1. AlIn2Sc5N8 [C222, No. 21], carbon at the nitrogen position (C_N) (next to 1 Al, 1 In and 4 Sc), 1 in 16: DFT (LDA) (remark: doubtful: it includes the strain energy of another functional's geometry) substitution energy E_sub 4.44 eV
2. NiPt3RhW(0 1 0) surface [Cmcm, No. 63], 14.0 Å film: DFT-PBEsol workfunction 4.97 eV
3. CoTi2 [Fd-3m, No. 227], tungsten at the titanium position (W_Ti) (6-fold site), 1 in 16: r2SCAN+SOC DOS within ~0.4 eV of EF 1.129 states/eV per atom
4. CoFeMnV [F-43m, No. 216], nickel at the manganese position (Ni_Mn), 1 in 8: DFT (r2SCAN) (remark: doubtful) DOS within ~0.4 eV of EF 0.458 states/eV per atom, degree of spin polarisation around EF 21.07 %, total magnetic moment per cell 38.79 μB, largest single-site spin moment (m_max) 3.191 μB
5. SnZnY2 [P2_1/m, No. 11]: r2SCAN+D3(BJ)-ATM calculated bandgap 0.00 eV
6. Mg3HgSe4 [P-43m]: DFT-PBEsol highest Gamma-point phonon wavenumber of the calculated cell 294.1 1/cm, Poisson's ratio from the Hill-averaged bulk and shear moduli 0.363, polycrystalline longitudinal elastic wave velocity vl 3.861 km s⁻¹, speed of sound (shear waves, polycrystal) 1.793 km s⁻¹, Debye temperature from elastic wave velocities 200.8 K
7. rutile GeO2 [P42/mnm], Ru substituting for Ge, 1 in 8: hybrid DFT (HSE06) (remark: doubtful: two programs disagree under PBEsol) largest single-site spin moment (m_max) 1.300 μB
8. Cd4ZnO5 [R3m], (11-20) surface, 3.5 Å film: vdW-DF-C09 ionization energy 5.14 eV
9. IrScY(10-10) surface [P-62m, No. 189], 18.3 Å film: hybrid DFT (HSE06) workfunction 2.90 eV
10. AgScSrTe3(0 1 0) surface [P2_1/m, No. 11], 8.5 Å film: hybrid DFT (HSE06) electron affinity (EA) 3.30 eV
11. SnLiBr3, sheet: TASK electron affinity (EA) 2.67 eV
12. Ba2Pt5Ga4 [Fmmm], Cd substituting for Ga, 1 in 12: r2SCAN+SOC (remark: doubtful: it includes the strain energy of another functional's geometry) substitution energy E_sub 0.79 eV